r²SCAN predicts that a Ga atom (bonded to 4 O; to 5 O without the defect; 2.95 Å from the defect) at an O vacancy (charge 0; the missing O was bonded to 3 Ga; nearest metals Ga at 1.3 Å, Ga at 1.7 Å, Ga at 3.0 Å, Ga at 3.2 Å and Ga at 3.3 Å) in Ga2O3 with an amorphous structure (remark: such values missed their lab check; a learned potential made the glass; includes a lasting rearrangement of the glass) has a quadrupole interaction constant C_Q of the ⁷¹Ga nucleus of 19.1 MHz and a quadrupole asymmetry parameter η of 0.21.
optB88-vdW//rev-vdW-DF2 predicts that Al(CH3CH(CH2)CH3)2F* → Al(CH3CH(CH2)CH3)F* + CH3CH(CH2)CH3* on the Al-terminated Al3Ta(110) surface (remark: the same calculation in rev-vdW-DF2 missed its lab check) has a forward barrier E_a,fwd, referenced to the adsorbed reactant of 0.58 eV and a TS energy vs. gas-phase reactant of -1.39 eV.